First-principles data

Formula & Case & Theory & Remark & Result \\
\hline
isolated neutral Hf–Ta atom pair & head-on approach along the lowest potential curve found, at the stated c.m. energy & scalar-relativistic ωB97M-V & not checked against measurements & minimum approach distance at an energy of 300 eV 0.970 Å; minimum approach distance at an energy of 1000 eV 0.749 Å; minimum approach distance at an energy of 3000 eV 0.572 Å \\
isolated neutral Ne–Cs atom pair & head-on approach along the lowest potential curve found, at the stated c.m. energy & scalar-relativistic Hartree-Fock & not checked against measurements & minimum approach distance at an energy of 1000 eV 0.511 Å \\
free pair of neutral oxygen atoms & head-on approach along the lowest potential curve found, at the stated c.m. energy & scalar-relativistic ωB97M-V & not checked against measurements & minimum approach distance at an energy of 1 eV 0.924 Å; minimum approach distance at an energy of 3 eV 0.896 Å; minimum approach distance at an energy of 10 eV 0.828 Å; minimum approach distance at an energy of 100 eV 0.568 Å; minimum approach distance at an energy of 300 eV 0.4154 Å; minimum approach distance at an energy of 1000 eV 0.2494 Å \\
an isolated pair of neutral Cl and Pt atoms & lowest electronic state found, head-on collision, by centre-of-mass energy & scalar-relativistic ωB97M-V & not checked against measurements & minimum approach distance at an energy of 300 eV 0.837 Å; minimum approach distance at an energy of 1000 eV 0.604 Å; minimum approach distance at an energy of 3000 eV 0.4254 Å \\
isolated neutral Sc–Mn atom pair & head-on approach along the lowest potential curve found, at the stated c.m. energy & scalar-relativistic ωB97M-V & not checked against measurements & minimum approach distance at an energy of 3 eV 1.590 Å; minimum approach distance at an energy of 10 eV 1.336 Å; minimum approach distance at an energy of 30 eV 1.127 Å; minimum approach distance at an energy of 100 eV 0.889 Å; minimum approach distance at an energy of 300 eV 0.691 Å; minimum approach distance at an energy of 1000 eV 0.4997 Å \\
isolated neutral O–Ne atom pair & head-on approach along the lowest potential curve found, at the stated c.m. energy & scalar-relativistic ωB97M-V & not checked against measurements & minimum approach distance at an energy of 1 eV 1.762 Å; minimum approach distance at an energy of 3 eV 1.502 Å; minimum approach distance at an energy of 10 eV 1.076 Å; minimum approach distance at an energy of 30 eV 0.842 Å; minimum approach distance at an energy of 100 eV 0.628 Å; minimum approach distance at an energy of 300 eV 0.4513 Å \\
isolated neutral Co–Pd atom pair & head-on approach along the lowest potential curve found, at the stated c.m. energy & scalar-relativistic r2SCAN & not checked against measurements; r2SCAN's free Co atom has a configuration that isn't the lowest in CCSD(T) & minimum approach distance at an energy of 1 eV 1.727 Å; minimum approach distance at an energy of 3 eV 1.648 Å; minimum approach distance at an energy of 10 eV 1.484 Å; minimum approach distance at an energy of 30 eV 1.281 Å; minimum approach distance at an energy of 100 eV 1.036 Å; minimum approach distance at an energy of 300 eV 0.813 Å \\
isolated neutral Y–Tc atom pair & head-on approach along the lowest potential curve found, at the stated c.m. energy & scalar-relativistic ωB97M-V & not checked against measurements & minimum approach distance at an energy of 1 eV 1.750 Å; minimum approach distance at an energy of 3 eV 1.672 Å; minimum approach distance at an energy of 10 eV 1.530 Å; minimum approach distance at an energy of 30 eV 1.353 Å; minimum approach distance at an energy of 100 eV 1.122 Å; minimum approach distance at an energy of 300 eV 0.904 Å \\
an isolated pair of neutral Fe and Ga atoms & lowest electronic state found, head-on collision, by centre-of-mass energy & scalar-relativistic Hartree-Fock & not checked against measurements & minimum approach distance at an energy of 1000 eV 0.535 Å; minimum approach distance at an energy of 3000 eV 0.3809 Å \\
isolated neutral N–Re atom pair & head-on approach along the lowest potential curve found, at the stated c.m. energy & scalar-relativistic Hartree-Fock & not checked against measurements & minimum approach distance at an energy of 300 eV 0.665 Å; minimum approach distance at an energy of 1000 eV 0.4619 Å; minimum approach distance at an energy of 3000 eV 0.3113 Å \\
an isolated pair of neutral Kr and In atoms & lowest electronic state found, head-on collision, by centre-of-mass energy & scalar-relativistic ωB97M-V & not checked against measurements & minimum approach distance at an energy of 1000 eV 0.676 Å; minimum approach distance at an energy of 3000 eV 0.476 Å \\
isolated neutral Y–Hg atom pair & head-on approach along the lowest potential curve found, at the stated c.m. energy & scalar-relativistic MP2 & not checked against measurements; less sure, as one determinant describes the pair poorly & minimum approach distance at an energy of 1 eV 2.445 Å; minimum approach distance at an energy of 3 eV 2.178 Å \\